First-principles data

| Compound | Case | Functional | Remark | Molecular adsorption energy (negative if bound) [eV] |
|---|---|---|---|---|
| bare W(110) surface | Mo(CO)6 adsorbed on a full inhibitor layer of pyridine (bound by pyridine → C5H4N* + ½ H2; 4.7 per nm²), less one molecule per cell,, 1.48 nm² cell | r²SCAN+rVV10 | not checked against measurements | -0.90 |
| bare Cu(111) | bis(ethylcyclopentadienyl)ruthenium adsorbed on a full inhibitor layer of 3-hexyne (bound by hexyne → C6H9* + ½ H2; 2.7 per nm²), less one molecule per cell,, 1.48 nm² cell | optB88-vdW//r²SCAN+rVV10 | not checked against measurements | -1.19 |
| bare Ru(0001) surface | bis(2,4-dimethylpentadienyl)ruthenium adsorbed on a full inhibitor layer of (dimethylamino)trimethylsilane (bound by SiMe3(NMe2) → SiC5H14N* + ½ H2; 1.9 per nm²), 1.57 nm² cell | r²SCAN+rVV10 | not checked against measurements | -0.33 |
| amorphous Si3N4 with 4.3 NH2 and 4.3 NH per nm² | MoCl5 adsorbed on a full inhibitor layer of trichloro(propyl)silane (bound by Si(nPr)Cl3 + H* → SiC3H7Cl2* + HCl; 2.6 per nm²), less one molecule per cell,, 1.16 nm² cell | HSE06-D3(BJ)//r²SCAN+rVV10 | not checked against measurements; one patch of a glass that a learned potential made; the slab has a lower form | -0.99 |
| amorphous SiO2 with 4.1 OH per nm² | MoOCl4 adsorbed on a full inhibitor layer of bis(dimethylamino)dimethylsilane (bound by SiMe2(NMe2)2 + H* → SiC4H12N* + C2H7N; 2.1 per nm²), 1.45 nm² cell | r²SCAN+rVV10 | not checked against measurements; one patch of a glass that a learned potential made; the adsorbed precursor is ionized, so this holds only at about one per cell; the slab has a lower form | -0.87 |
| bare Mo(110) surface | trimethylamine adsorbed, 1.12 nm² cell | RPBE//r²SCAN+rVV10 | not checked against measurements | -0.11 |
| H/O/TiN(111) with a full O layer on the next-layer N sites and an H:O ratio of 1:3, H sitting on O | MoCl5 adsorbed on a full inhibitor layer of trimethoxy(propyl)silane (bound by Si(nPr)(OMe)3 + H* → SiC5H13O2* + CH4O; 1.8 per nm²), less one molecule per cell,, 1.62 nm² cell | r²SCAN+rVV10 | not checked against measurements; the adsorbed precursor is ionized, so this holds only at about one per cell | -2.48 |
| amorphous HfO2 with 6.7 OH per nm² | bis(ethylcyclopentadienyl)ruthenium adsorbed on a full inhibitor layer of ethanol (bound by EtOH + OH* → C2H5O* + H2O; 5.9 per nm²), less one molecule per cell,, 1.19 nm² cell | rev-vdW-DF2//r²SCAN+rVV10 | not checked against measurements; one patch of a glass that a learned potential made | -0.79 |
| non-crystalline Al₂O₃ with 7.2 surface OH groups per square nanometer | MoO2Cl2 adsorbed on a full inhibitor layer of benzotriazole (bound by benzotriazole + OH* → C6H4N3* + H2O; 3.6 per nm²), less one molecule per cell,, 1.11 nm² cell | rev-vdW-DF2//r²SCAN+rVV10 | not checked against measurements; includes a rearrangement of the surface; one patch of a glass that a learned potential made; the slab has a lower form | -1.19 |